{"compound": "wurtzite GaN co-doped with Sr (4.17% of cation sites) and Si (4.17% of cation sites)", "system": "σ = 0, single SQS configuration, Ga44Sr2Si2N48", "method": "DFT (LDA)", "remark": "not checked against measurements", "longitudinal sound speed along c at open circuit [km/s]": 7.92}
{"compound": "wurtzite AlN with Zn on 8.33% of the cation sites and Ta on 4.17% of the cation sites", "system": "stress-free, one quasi-random Al42Zn4Ta2N48 cell", "method": "DFT-r2SCAN", "longitudinal sound speed along c at open circuit [km/s]": 9.74}
{"compound": "wurtzite ZnO co-doped with Na (8.33% of cation sites) and Y (8.33% of cation sites)", "system": "σ = 0, single SQS configuration, Zn40Na4Y4O48", "method": "r2SCAN+rVV10", "remark": "not checked against measurements", "longitudinal sound speed along c at open circuit [km/s]": 5.85}
{"compound": "wurtzite GaN doped with 50% Sc on the cation sites, with the dopants aligned in continuous columns along the c axis", "system": "unstrained Ga24Sc24N48 supercell", "method": "DFT-r2SCAN", "remark": "not checked against measurements", "longitudinal sound speed along c at open circuit [km/s]": 6.88}
{"compound": "wurtzite GaN with Zn on 8.33% of the cation sites and Ta on 4.17% of the cation sites", "system": "stress-free, one quasi-random Ga42Zn4Ta2N48 cell", "method": "DFT (LDA)", "remark": "not checked against measurements", "longitudinal sound speed along c at open circuit [km/s]": 7.66}
{"compound": "wurtzite AlN co-doped with Zn (8.33% of cation sites) and Ti (8.33% of cation sites)", "system": "(0001) film, in-plane biaxial strain -2%, a single quasi-random Al40Zn4Ti4N48 configuration", "method": "DFT-r2SCAN", "remark": "not checked against measurements", "longitudinal sound speed along c at open circuit [km/s]": 10.47}
{"compound": "wurtzite Al0.67Sc0.33N doped with 16.7% Y on the cation sites", "system": "(0001) film, in-plane biaxial strain -1%, a single quasi-random Al24Sc16Y8N48 configuration", "method": "DFT-r2SCAN", "remark": "not checked against measurements", "longitudinal sound speed along c at open circuit [km/s]": 7.84}
{"compound": "wurtzite AlN doped with 16.7% Dy on the cation sites", "system": "σ = 0, single SQS configuration, Al40Dy8N48", "method": "DFT-HSE06", "longitudinal sound speed along c at open circuit [km/s]": 8.36}